First-principles data

With r2SCAN, we obtain for 10^19.6 cm⁻³ Nb-doped WS2 from growth at 600 °C and anion share 0 (remark: in holes, at the solubility limit) a log10 of the doping limit in cm⁻³ of 19.52.

Calculations on kermesite (Sb2OS2) [P-1] with r2SCAN+rVV10 yield a formation energy per atom of -0.70 eV per atom.

Calculations on BaAlGe(0001) surface [P-6m2] with PBE yield a γ_surf of 0.71 J/m2.

With HSE06, we obtain for CsNaS [P4/nmm] a theoretical band gap of 3.62 eV.

Calculations on Pb2MgGe2O7 [P-421m] with r²SCAN yield a magnetization M of 0.00 μB per atom.

Calculations on WC-type ZrSe [P-6m2] with r²SCAN yield a cell volume per atom of 20.1 Å^3/atom.

With HSE06, with the vacuum from r2SCAN+rVV10, we obtain for hexagonal InGaO3(10-10) surface [P63/mmc] a HSE06 depth of the valence band maximum below the vacuum level of 7.31 eV and an E_vac − EC (HSE06) of 3.96 eV.

With r2SCAN+rVV10, we obtain for KAgBr3 [R-3c] a cell volume per atom of 29.3 Å^3/atom.